Calculations on YMn₂PaO₈ (C2) with r2SCAN+U yield a T_Curie of 18 K, a mean-field transition temperature TMF of 29 K, a TCW of 29 K, an energy width of the spin-wave spectrum of 10 meV, a spin stiffness D of 12 meV Å² and an Aex of 0.20 pJ/m.